GW (G₀W₀@r2SCAN) predicts that Sr3Sc2TeO9 in P-3m1 has a calculated energy band gap of 5.8 eV.
r2SCAN gives BaRh2InGa in P4/nmm, #129 a volume per atom of 22 Å3/atom.
r2SCAN predicts that the 99Ru Mössbauer spectrum of MgV2Ru3 in P4/mmm has a mean isomer shift δ with respect to metallic ruthenium of -0.03 mm/s.
r2SCAN gives Mg8PdBi2 in C2/m a Pd 4d PDOS at E_F (states/eV/Pd atom) of 0.057, a Bi 6s PDOS at E_F (states/eV/Bi atom) of 0.010 and a Bi 6p PDOS at E_F (states/eV/Bi atom) of 0.31.
r2SCAN+U predicts that CuNiO2 in C2/m, #12 has a pressure derivative of the band gap of -6.8 meV/GPa, a calculated slope of E_g versus the natural logarithm of volume of 1.11 eV, a calculated direct band gap deformation potential ∂E_g,dir/∂ln V of 0.26 eV, a logarithmic volume derivative of the magnetic moment of 0.22 and a bulk modulus under hydrostatic loading of 162 GPa.
r2SCAN predicts that SrGeF6 in Fm-3m, #225 has a conduction-band effective mass of 0.65 m_e.
r2SCAN gives ScIrAl2 in Cmcm a reflectance (λ = 450 nm) of 45 %, a reflectance (λ = 550 nm) of 53 %, a reflectance (λ = 633 nm) of 56 % and a reflectance (λ = 650 nm) of 57 %.
r2SCAN gives Y6Mg23Sn in Fm-3m a volume per atom of 25 Å3/atom.
r2SCAN+rVV10 gives CsCaHgBr5 in C2/c, #15 a Ca quadrupolar coupling constant C_Q (absolute value) of 2.36 MHz and a maximum calcium nuclear quadrupole resonance (NQR) frequency of 0.500 MHz.
GW (G₀W₀@r2SCAN) gives AsS2 in P-1 a calculated energy band gap of 2.4 eV.
r2SCAN+rVV10 predicts that Y5Bi4Te in I4/m (remark: metallic, and in good metals electrons carry most of the heat) has a Pugh ratio (K/G) of 1.63, a v_l of 3.85 km s⁻¹, a transverse elastic wave velocity v_t of 2.24 km s⁻¹, a Debye-averaged speed of sound of 2.48 km s⁻¹, a T_D of 236 K and a minimum lattice thermal conductivity of 0.47 W m-1 K-1.
HSE06 gives CsRbH2 in P4/mmm, #123 a calculated E_g (direct) of 3.05 eV and a calculated SOC-corrected band gap of 3.05 eV.
r2SCAN+rVV10 gives Ru2TeSe3 in Pm, #6 an elastic modulus c11 of 28.4 GPa, an elastic modulus c12 of 29.6 GPa, an elastic modulus c13 of 34.3 GPa, an elastic modulus c22 of 176 GPa, an elastic modulus c23 of 57.1 GPa and an elastic modulus c33 of 172 GPa.
r2SCAN predicts that Y3Tl5 in Cmcm, #63 has an average Bader volume per Y atom of 18.1 Å³ and an average Bader volume per Tl atom of 31.8 Å³.
r2SCAN gives Cr2Ni9Zn in P4/mmm, #123 an elastic modulus c11 of 269 GPa, an elastic modulus c12 of 160 GPa, an elastic modulus c13 of 150 GPa, an elastic modulus c33 of 268 GPa, an elastic modulus c44 of 135 GPa and an elastic modulus c66 of 143 GPa.
r2SCAN predicts that Zr4Rh in Cc, #9 has a V_zz at the Rh nucleus of 2.84 ×10²¹ V/m² and an asymmetry parameter of the electric field gradient at Rh of 0.20.